Simulation summary

Within RPBE, Al in the core of the Σ13 (320)[001] STGB in FCC Cu (solute concentration per unit boundary area: 1.45 nm⁻²) (remark: the same calculation in r2SCAN missed its lab check) is found to have an impurity segregation energy at its preferred segregation site, relative to its preferred site in bulk copper (negative if bound) of -0.12 eV.